[PET-OMat-S (machine-learned potential)] RhV (P2/m): bulk modulus = 219 GPa
[DFT (LDA)] Sb2Se2Te (R3m), Bi(Sb) defect (next to 6 Se), 1 of 14 replaced (remark: doubtful: it includes the strain energy of another functional's geometry): substitution energy = -0.27 eV
[DFT-PBEsol] Zn3Hg2S2Te3 (Imm2), (010) surface plane, 4.2 Å thick film: electron affinity = 3.70 eV
[DFT-r2SCAN] In2ZnS4 (P-42m): elastic constant C33 = 60.96 GPa, elastic constant C44 = 34.58 GPa, highest zone-centre vibration of the computed cell = 336.2 cm⁻¹, Poisson's ratio (Hill average) = 0.279, longitudinal speed of sound in a polycrystal = 4.307 km/s, transverse speed of sound in a polycrystal = 2.384 km/s
[vdW-DF] Sn2Ti2ZrS10 (P3m1), Zr(Ti)^0 defect (site 2 of 2), cell size N_atoms = 45: calculated widest gap near the Fermi level = 0.519 eV, calculated gap between filled and empty levels = 0.519 eV
[DFT-HSE06] ZnNiRuSc (F-43m): density of states within about 0.4 eV of the Fermi level = 0.425 states/eV per atom
[r²SCAN+D3(BJ)] Pt2Hf2S3Se5 (Cm), freestanding sheet, 2 layers thick: cleavage energy = 0.42 J/m²
[SevenNet-l3i5 (machine-learned potential)] Al2MnFe (P4/mmm), Pt(Fe) defect, 1 of 8 replaced: substitution energy = -0.86 eV